First-principles data

compound	space group	functional	result
Si9Ge3N16	No. 1	PET-OMat-S (machine-learned potential)	isotropic shear modulus μ (Hill approximation) 119.6 GPa; Young's modulus (Voigt–Reuss–Hill average) 299.8 GPa; Hill-averaged Poisson ratio 0.253; longitudinal wave velocity of the polycrystalline aggregate 9.905 km s⁻¹; polycrystalline shear wave velocity 5.694 km s⁻¹; Debye temperature from elastic wave velocities 842.3 K
Sc5N4P	No. 12	PET-OMAD-S (machine-learned potential)	isotropic shear modulus μ (Hill approximation) 110.2 GPa; Young's modulus (Voigt–Reuss–Hill average) 265.0 GPa